First-principles data

adsorbate-free Ru (0001) facet, surface Ru atom (bonded to H and 9 Ru, and to Ru of the adsorbate; level with the adsorbate-free surface's top heavy atom) beside reacted Ru(EtCp)2 (rearranged), coverage 0.99 per nm² / RPBE ΔSCF on r2SCAN+rVV10 geometries (remark: its lab check passed, but had no case like this; other products may be lower) / E_B(Ru 3d5/2) (E_F = 0, calibrated to one experimental line) 279.73 eV / Ru 3d5/2 CLS relative to the substrate component -0.27 eV